According to HSE06, interstitial oxygen close to the interface of SiO2 with the (11-20) face of 4H-SiC (1.4 Å into the 4H-SiC from interface 1, bonded to 2 Si at charge +2, bonded to 3 Si at charge -2) (remark: one site in one model; one charge is only metastable; includes a wider rearrangement of the stack; the defect moves or rebonds away from this site; this method missed its lab check) has an Et − Ev (0/-1), 4H-SiC of 3.74 eV, a 0/-1 charge-transition level with respect to the 4H-SiC CBM, positive below it of -0.60 eV, a (0/-1) charge transition level above the VBM of amorphous SiO2 of 6.14 eV, a separation between the amorphous SiO2 conduction-band edge and the 0/-1 trap level, EC − Et of 1.33 eV, an Et − Ev (0/-2), 4H-SiC of 3.50 eV and a 0/-2 charge-transition level with respect to the 4H-SiC CBM, positive below it of -0.36 eV.